Simulation summary

intermetallic MgAg2Zn6 [C2/m, No. 12]; PBEsol; volume 15.3 Å³ per atom
ordered InZrSe1.5S1.5 [Pm, No. 6], +1% biaxial strain in the (001) plane; PET-OMat-S (machine-learned potential); volume 26.5 Å³ per atom
lanthanum copper oxide La4CuO7 [C2/m, No. 12], at 20 GPa; PBEsol; volume 13.1 Å³ per atom
yttrium aluminum nitride Y6AlN7 [I4/mmm, No. 139]; PBEsol; volume 13.7 Å³ per atom